rock-salt yttrium nitride [Fm-3m, no. 225], (001) face, 7.4 Å thin film
functional: HSE06@PBE
electron affinity: 2.43 eV

SnSi3 [Pmn21], (100) surface, 8.1 Å film, hydrogen-capped
functional: r2SCAN
electron affinity: 3.46 eV

GeBi2Te4 [R-3m, no. 166], isolated sheet, 2 layers thick
functional: rev-vdW-DF2
electron affinity: 4.42 eV

ordered SnS0.5Se0.5 [Pmc2_1, no. 26], isolated sheet, 3 layers thick
functional: HSE06@PBE
remark: doubtful
electron affinity: 3.55 eV

SnZrF6 [P2/c], sheet, 1 layer
functional: LDA
electron affinity: 2.23 eV

ordered Sc2Se0.5S2.5, isolated sheet
functional: LDA
remark: doubtful
electron affinity: 5.51 eV

Hf2Sn2S3Se5 [Cm], sheet, 2 layers
functional: rev-vdW-DF2
remark: doubtful
electron affinity: 5.33 eV

ordered WTe0.75Se1.25, isolated sheet
functional: PBEsol
remark: doubtful
electron affinity: 3.38 eV

zinc-blende hafnium carbide [F-43m, no. 216], (110) face, 14.3 Å thin film
functional: HSE06
electron affinity: 2.74 eV

SnPt2S6 [P-31m], sheet, 2 layers
functional: rVV10
electron affinity: 4.74 eV

SnGeSi4 [P3m1], (11-20) surface, 4.0 Å film, hydrogen-capped
functional: r2SCAN
electron affinity: 2.93 eV

SnSSe [P63mc], sheet, 4 layers
functional: LDA
remark: doubtful
electron affinity: 6.50 eV

ordered Sr0.5Ca0.5H2, (010)-oriented film, ~14 Å thick, indexed on the ordered crystal's axes
functional: PBEsol
electron affinity: 1.10 eV

Zn2PI [R3m, no. 160], (11-20) face, 8.1 Å thin film
functional: PBEsol
electron affinity: 3.53 eV

ordered CuIn0.5Al0.5O2 [C2/m, no. 12], (010) face, 7.6 Å thin film
functional: PBE
electron affinity: 4.24 eV

In4Ga2TeSe5 [Cm], sheet, 1 layer
functional: PBE+D3(BJ)
electron affinity: 4.35 eV